| formula | symmetry | system | lab value | method | result |
|---|---|---|---|---|---|
| Pb3Sn2S4Se | I4mm | - | - | DFT (r2SCAN) | length of lattice vector a 4.207 Å; c-axis length 30.21 Å |
| Ti3Ta3V2C4 | P3m1 | Hf substituting for Ta (site 2 of 3), 1 in 12 | - | DFT (r2SCAN) | length of lattice vector a 3.088 Å; c-axis length 18.90 Å; avg. dopant–NN distance (6 neighbors) 2.259 Å; relative change in volume per atom 0.668 % |
| Rh₄InSe₈ | F4̄3m, No. 216 | I-for-Se substitution (3-fold site), 3.12% I-doped | - | DFT (r2SCAN) | length of lattice vector a 10.62 Å; avg. dopant–NN distance (3 neighbors) 2.676 Å; relative change in volume per atom 0.533 % |
| L12 Pd₃Sn | - | - | a = 3.978 Å (ordered Cu3Au type) | DFT (PBEsol) | length of lattice vector a 3.974 Å; density 11.59 g/cm3; average nearest-neighbor distance 2.810 Å; smallest interatomic separation 2.810 Å |
| Ga2Te5 | Cmc21 | - | Ga2Te5 (tetragonal, I4/m): density = 5.85 g/cm³ | HSE06+D3 | length of lattice vector a 4.150 Å; lattice constant b 16.18 Å; c-axis length 13.64 Å; density 5.639 g/cm3; average nearest-neighbor distance 2.659 Å; average distance from Ga to its 4 nearest neighbors 2.652 Å |
| Fe₄PtPd | F4̄3m, No. 216 | Au-for-Fe substitution, substitution level 1/16 | - | DFT (PBEsol) | length of lattice vector a 6.725 Å; avg. dopant–NN distance (6 neighbors) 2.471 Å; relative change in volume per atom 3.204 % |
| hexagonal Mn₃Ge | - | Na-for-Mn substitution, substitution level 1/18 | - | DFT (r2SCAN) | length of lattice vector a 5.548 Å; c-axis length 4.458 Å; avg. dopant–NN distance (12 neighbors) 2.820 Å; relative change in volume per atom 5.610 % |
| NbWS₄ | R3m, No. 160 | Se-for-S substitution (site 3 of 8), substitution level 1/24 | - | r²SCAN+D3(BJ) | length of lattice vector a 3.252 Å; c-axis length 73.23 Å; avg. dopant–NN distance (3 neighbors) 2.580 Å; relative change in volume per atom 0.649 % |